DFT results

[HSEsol] Ag3BrI2(010) surface (space group #44), 13.5 Å film: electron affinity = 4.0 eV
[r2SCAN] NaAlF4 (space group Cmcm), (110) surface, 7.1 Å film: electron affinity = 1.3 eV